Fe2S3 (P-4) by r2SCAN -> maximum atomic magnetic moment μ_max 3.20 Bohr magnetons, spontaneous magnetization 0.00 T
Eu2NI (R-3m) by r2SCAN -> maximum atomic magnetic moment μ_max 6.69 Bohr magnetons, spontaneous magnetization 1.64 T, abs(P(EF)) 100 %, energy gain of the FM state over the most stable alternative spin configuration 3 meV per magnetic atom
InPtU (P-62m) by r2SCAN -> maximum atomic magnetic moment μ_max 2.39 Bohr magnetons, spontaneous magnetization 0.00 T, abs(P(EF)) 0.0 %, energy gain of the FM state over the most stable alternative spin configuration -6 meV per magnetic atom; vs experiment: saturation moment per atom 0.0833 μB (Fe2P type, polycrystal, 4.2 K, spontaneous moment)
VOBr (R-3m) by r2SCAN+U (remark: the magnetic order is undecided) -> maximum atomic magnetic moment μ_max 1.60 Bohr magnetons, spontaneous magnetization 0.47 T, energy gain of the FM state over the most stable alternative spin configuration 0.0 meV per magnetic atom
alpha-CrO2H (R3m) by r2SCAN+U -> maximum atomic magnetic moment μ_max 2.42 Bohr magnetons, spontaneous magnetization 0.00 T, energy gain of the FM state over the most stable alternative spin configuration -1 meV per magnetic atom
CaCo3C (Pm-3m) by r2SCAN -> maximum atomic magnetic moment μ_max 1.30 Bohr magnetons, spontaneous magnetization 0.00 T, abs(P(EF)) 0.0 %, energy gain of the FM state over the most stable alternative spin configuration -29 meV per magnetic atom
VBr3 (P-1) by r2SCAN+U+rVV10 (remark: the magnetic order is undecided) -> maximum atomic magnetic moment μ_max 1.86 Bohr magnetons, spontaneous magnetization 0.21 T, energy gain of the FM state over the most stable alternative spin configuration 0.0 meV per magnetic atom
CmAu2Ge2 (P21/m) by r2SCAN -> maximum atomic magnetic moment μ_max 6.92 Bohr magnetons, spontaneous magnetization 0.00 T, abs(P(EF)) 0.0 %, energy gain of the FM state over the most stable alternative spin configuration -7 meV per magnetic atom
GaRhMn6 (P4/mmm) by r2SCAN -> maximum atomic magnetic moment μ_max 3.80 Bohr magnetons, spontaneous magnetization 0.03 T, abs(P(EF)) 39 %, energy gain of the FM state over the most stable alternative spin configuration -188 meV per magnetic atom
NbCoRhAl (F-43m) by r2SCAN -> maximum atomic magnetic moment μ_max 1.66 Bohr magnetons, spontaneous magnetization 0.41 T, abs(P(EF)) 99 %, energy gain of the FM state over the most stable alternative spin configuration 28 meV per magnetic atom
Cu2ZrSc (P4/mmm) by r2SCAN -> maximum atomic magnetic moment μ_max 0.39 Bohr magnetons, spontaneous magnetization 0.00 T, abs(P(EF)) 0.0 %, energy gain of the FM state over the most stable alternative spin configuration -7 meV per magnetic atom
CoFeLu (Imma) by r2SCAN -> maximum atomic magnetic moment μ_max 2.66 Bohr magnetons, spontaneous magnetization 0.82 T, abs(P(EF)) 33 %
K2AgCuF6 (Fm-3m) by HSE06 -> maximum atomic magnetic moment μ_max 1.22 Bohr magnetons, spontaneous magnetization 0.00 T, energy gain of the FM state over the most stable alternative spin configuration -20 meV per magnetic atom
PdMnRb2F6 (Fm-3m) by r2SCAN+U -> maximum atomic magnetic moment μ_max 4.10 Bohr magnetons, spontaneous magnetization 0.23 T, energy gain of the FM state over the most stable alternative spin configuration 56 meV per magnetic atom
SrNi2(PO4)2·2H2O (C2/m) by r2SCAN+U -> maximum atomic magnetic moment μ_max 1.72 Bohr magnetons, spontaneous magnetization 0.00 T, energy gain of the FM state over the most stable alternative spin configuration -1 meV per magnetic atom
Ru2KRbCs2O8 (P-3m1) by r2SCAN -> maximum atomic magnetic moment μ_max 0.79 Bohr magnetons, spontaneous magnetization 0.00 T, energy gain of the FM state over the most stable alternative spin configuration -1 meV per magnetic atom